Computed values

r2SCAN+U predicts that YCrO3 [R3c] has a volume per atom of 11.1 Å³ per atom.

GGA-PBEsol predicts that tetragonal Ba₃Fe₂ZrTi₂Ge₂N₆ [P4/nmm, tetragonal] has a volume per atom of 15.5 Å³ per atom.

r²SCAN predicts that LiCo5Mn6Si12N24 [P1] has a decomposition energy (negative if stable) of 42 meV atom⁻¹ and a total DOS at the Fermi energy of 0.25 per eV per atom.

r2SCAN+rVV10 gives Mn2InGaAl2Te6Se2 [Pm] a formation energy from the elements of -0.57 eV/atom.